- PtSe2Te2Ti (space group P-3m1): HSE calculated band gap 0.00 eV
- CoIn3 (space group P42/mnm), +1.6% biaxial strain in the (100) plane, other dimensions held: LDA calculated band gap 0.00 eV